DFT results

* Zr-Pt-Ag-Au compound Zr₈Pt₂AgAu (I4/mmm), biaxially strained by -1.6% in the (100) plane: HSE06 hybrid DFT calculated band gap 0.0 eV